{"formula": "HfPbSi2O8", "sg": "Pmma, orthorhombic", "xc": "DD-r2SCANH with spin-orbit coupling", "excess of the least direct gap over the band gap by DD-r2SCANH [eV]": 0.00}
{"formula": "CuSr2O2Br", "sg": "R-3m, rhombohedral", "xc": "DD-r2SCANH with spin-orbit coupling", "excess of the least direct gap over the band gap by DD-r2SCANH [eV]": 0.06}
{"formula": "Pb2TlF7", "sg": "C2/m, monoclinic", "xc": "DD-r2SCANH with spin-orbit coupling", "excess of the least direct gap over the band gap by DD-r2SCANH [eV]": 0.09}
{"formula": "PdCs2F6", "sg": "Fm-3m, cubic", "xc": "DD-r2SCANH with spin-orbit coupling", "excess of the least direct gap over the band gap by DD-r2SCANH [eV]": 0.11}
{"formula": "Mg2TlRbF6", "sg": "Fm-3m, cubic", "xc": "DD-r2SCANH with spin-orbit coupling", "excess of the least direct gap over the band gap by DD-r2SCANH [eV]": 0.07}
{"formula": "NbCs3F8", "sg": "I-42m, tetragonal", "xc": "DD-r2SCANH with spin-orbit coupling", "excess of the least direct gap over the band gap by DD-r2SCANH [eV]": 0.01}
{"formula": "AlZnK3O4", "sg": "I222, orthorhombic", "xc": "DD-r2SCANH with spin-orbit coupling", "excess of the least direct gap over the band gap by DD-r2SCANH [eV]": 0.37}
{"formula": "CaAl12O19", "sg": "P63/mmc", "xc": "DD-r2SCANH", "excess of the least direct gap over the band gap by DD-r2SCANH [eV]": 0.00}
{"formula": "CaAl2ThO6", "sg": "Pmc21", "xc": "DD-r2SCANH with spin-orbit coupling", "excess of the least direct gap over the band gap by DD-r2SCANH [eV]": 0.06}
{"formula": "LiOH", "sg": "P4/nmm, tetragonal", "xc": "DD-r2SCANH", "excess of the least direct gap over the band gap by DD-r2SCANH [eV]": 0.00}
{"formula": "AgKO", "sg": "I4/mmm, tetragonal", "xc": "DD-r2SCANH with spin-orbit coupling", "excess of the least direct gap over the band gap by DD-r2SCANH [eV]": 0.03}
{"formula": "AuCsH2", "sg": "P4/mmm, tetragonal", "xc": "DD-r2SCANH with spin-orbit coupling", "excess of the least direct gap over the band gap by DD-r2SCANH [eV]": 0.76}